| crystal | symmetry | system | functional | result |
|---|---|---|---|---|
| AlBN₂ | Pmc2₁, no. 26 | biaxial ε∥ = -1.2%, (100) plane | DFT-r2SCAN | energy relative to the unstrained cell 5.297 meV/atom; mean in-plane stress, positive in tension -8.531 GPa |
| ordered MgHf₀.₅Ti₀.₅O₃ | R3, no. 146 | -0.75% axial strain in the [0001] direction | DFT-r2SCAN | energy relative to the unstrained cell 0.460 meV/atom; uniaxial stress, positive in tension -1.822 GPa |
| pyrite PtN₂ | - | biaxial ε∥ = +1.6%, (001) plane | DFT-r2SCAN | energy relative to the unstrained cell 11.76 meV/atom; mean in-plane stress, positive in tension 12.07 GPa |
| TeO3 | R-3c | +3% uniaxial strain along [0001] | OFR2 | energy relative to the unstrained cell 6.242 meV/atom; uniaxial stress, positive in tension 5.877 GPa |